First-principles data

SrIr2B2 (I4/mmm, #139), (001) surface plane by DFT (PBE) -> surface energy 1.01 J/m2
Pt2HgIn (I4/mmm), (101) surface by DFT (PBE) -> surface energy 0.53 J/m2
spinel zinc cobaltite, (311) surface plane, spin polarisation off by r2SCAN meta-GGA (remark: may be polar) -> surface energy 2.15 J/m2
SrNiSn2 (Cmcm, #63), (001) surface plane, spin polarisation off by DFT (PBE) -> surface energy 0.71 J/m2
LaBSe3 (P21/c), (011) surface by r²SCAN+rVV10 -> surface energy 0.49 J/m2
silver tungsten sulfide (I-42m, #121), (001) surface plane by r²SCAN+rVV10 -> surface energy 0.16 J/m2
LaTa3B2 (P6/mmm), (10-10) surface by r²SCAN+rVV10 -> surface energy 2.18 J/m2
LiLuO2 (I41/amd), (101) surface by r2SCAN meta-GGA -> surface energy 1.01 J/m2
TlScTe2 (P-3m1), (0001) surface, another cut by r²SCAN+rVV10 -> surface energy 0.59 J/m2
AuInGa (F-43m, #216), (110) surface plane by r²SCAN+rVV10 -> surface energy 0.93 J/m2
HfZrReCu (F-43m, #216), (111) surface plane, alternate slab termination by r²SCAN+rVV10 -> surface energy 2.31 J/m2
B19 MoPt, (101) surface plane by r²SCAN+rVV10 -> surface energy 3.32 J/m2
Y2HgSe4 (P-3m1, #164), (02-21) surface plane by r²SCAN+rVV10 -> surface energy 0.29 J/m2
Er3Pt4 (R-3), (4-3-11) surface by r2SCAN meta-GGA -> surface energy 1.37 J/m2
pyrite-type platinum diphosphide (Pa-3, #205), (100) surface plane by r²SCAN+rVV10 -> surface energy 1.87 J/m2
AcNiAl (P-62m, #189), (10-10) surface plane, spin polarisation off by r2SCAN meta-GGA -> surface energy 1.04 J/m2